Calculated properties

r2SCAN gives Sr5PtAu (space group P21/m) a bulk modulus of 20 GPa.
r2SCAN gives LiTl2VO4 (space group Cmc21) a hole mass (along a) of 0.93 m_e, a hole mass (along c) of 4.5 m_e and a hole mass (along b) of 33 m_e.
HSE06 predicts that Sr2Zn3O5 (space group Immm) has a calculated band gap of 2.01 eV.
r2SCAN predicts that Gd2HfO5 (space group Pnma) has an electron density of states mass of 0.58 m_e, an effective density of conduction states at 300 K of 1.1e+19 per cm³, a distance to the next conduction band of its spin of 0.27 eV, a hole mass of 8.1 m_e, a hole density of states mass of 10 m_e and an effective density of valence states at 300 K of 7.9e+20 per cm³.